With HSE06//r²SCAN+rVV10, we obtain for F-adsorbed Si(111) (θ = 3.9 F/nm², clean starting surface: 2×2 with adatoms and rest atoms) (surface area of 1.53 nm² per cell) (remark: r2SCAN+rVV10 missed its lab check on level shifts) a valence band maximum of the slab's upper half relative to vacuum of -6.11 eV and a lowest empty level of the top half of the slab, measured from vacuum of -4.75 eV.
With HSE06//r²SCAN+rVV10, we obtain for the TiO$_2$ termination of the clean tetragonal SrTiO$_3$(001) surface (surface area of 1.21 nm² per cell) a valence band maximum of the slab's upper half relative to vacuum of -6.16 eV and a lowest empty level of the top half of the slab, measured from vacuum of -3.30 eV.